Computed values

Within N12, Cd₄MgSe₅TeZn (Cm) (-3% biaxial strain in the (001) plane, other dimensions held) is found to have an elastic strain energy of 19.50 meV per atom and a mean in-plane stress σ_∥ (positive = tensile) of -3.635 GPa.
Ta₄W (R3̄m) (-3% uniaxial strain along [11-20]) was studied in HSE06 (remark: doubtful), where its elastic strain energy equals 10.94 meV per atom.
Within PET-MAD-S 1.6+D3(BJ) (machine-learned potential), Fr2CdH4 (I4/mmm) (+1.8% shear strain between [001] and [110]) (remark: doubtful: it relaxed to a cell whose proportions differ from the given one's by over 8%) is found to have an elastic strain energy of 0.798 meV per atom and a shear stress τ of 0.584 GPa.
Within MACE-MPA-0 (machine-learned potential), hexagonal Gd₂O₃ (P3̄m1) (+1.12% shear strain between [1-100] and [0001]) is found to have an elastic strain energy of 0.355 meV per atom and a shear stress τ of 0.708 GPa.
BaPtInSn2 (Imm2) (-0.8% biaxial strain in the (001) plane) was studied in PET-OMAD-S (machine-learned potential), where its elastic strain energy equals 0.761 meV per atom and its mean in-plane stress σ_∥ (positive = tensile) equals -0.572 GPa.
MgS₄Se₂Zn₅ (P3m1) (+1% biaxial strain in the (0001) plane) was studied in PBEsol, where its elastic strain energy equals 1.728 meV per atom and its mean in-plane stress σ_∥ (positive = tensile) equals 1.317 GPa.
Within r2SCAN, Mg6SSe2Te3 (Pm) (+2.4% biaxial strain in the (100) plane, other dimensions held) is found to have an elastic strain energy of 10.08 meV per atom and a mean in-plane stress σ_∥ (positive = tensile) of 2.205 GPa.
LT-Mo₂O₈Zr (+2% uniaxial strain along [001]) was studied in r2SCAN, where its elastic strain energy equals 1.865 meV per atom and its stress along the uniaxial loading direction (positive for tension) equals 1.598 GPa.